Calculated properties

- orthorhombic MnYC₂ in No. 63, parallel spins: HSEsol N(E) within ~0.4 eV of EF 0.144 states/eV per atom, spin polarization P close to the Fermi level -32.69 %, highest spin moment of any atom 2.239 μB
- orthorhombic Au₂Ni in No. 63: GGA-PBEsol (remark: doubtful: it relaxed to a cell whose proportions differ from the given one's by over 8%) N(E) within ~0.4 eV of EF 1.096 states/eV per atom, ω_max(Γ) of the simulation cell 193.7 cm⁻¹
- monoclinic AlGaIn₄N₃As₃ in No. 8, at 5 gigapascals: r²SCAN N(E) within ~0.4 eV of EF 0.137 states/eV per atom
- sigma-phase AlTa₂, ε_biax = +2.4% in the (001) plane: GGA-PBEsol N(E) within ~0.4 eV of EF 0.654 states/eV per atom, total energy per atom referenced to zero strain 21.10 meV per atom, average in-plane stress (tensile positive) 8.156 GPa
- tetragonal In₃Pu in No. 123: HISS (remark: not the ground state) N(E) within ~0.4 eV of EF 0.362 states/eV per atom, highest spin moment of any atom 4.976 μB
- Au8In2Bi in P-1, +1.6% biaxial strain in the (100) plane, other dimensions held: GGA-PBEsol N(E) within ~0.4 eV of EF 0.327 states/eV per atom, total energy per atom referenced to zero strain 7.677 meV per atom, average in-plane stress (tensile positive) 3.756 GPa
- Cu3IrIn8 in Pm-3m, at 4.5 GPa: HISS (remark: doubtful) N(E) within ~0.4 eV of EF 0.339 states/eV per atom
- monoclinic Yb₃K₂RbS₆ in No. 12: HSE (remark: doubtful: a missing or small moment may come from starting with too little spin, or none) N(E) within ~0.4 eV of EF 0.596 states/eV per atom
- Au9In4 in P-43m, +3% biaxial strain in the (001) plane: AM05 N(E) within ~0.4 eV of EF 0.273 states/eV per atom
- hexagonal Al₃IrNb₂ in No. 194: GGA-PBEsol N(E) within ~0.4 eV of EF 0.533 states/eV per atom
- cubic GaAl₃Ni₄Mn₄Nb₄ in No. 215: TM (remark: doubtful: the cell isn't fully relaxed) N(E) within ~0.4 eV of EF 0.792 states/eV per atom
- monoclinic TiPt in No. 12: r²SCAN N(E) within ~0.4 eV of EF 0.970 states/eV per atom, total energy with respect to the P213 structure -39.00 meV per atom